Computed values

DFT (r2SCAN) gives the (110) orthorhombic Cu4Tm3Ge4 surface in Immm an adsorption energy of whole NH3 in r2SCAN of -1.23 eV.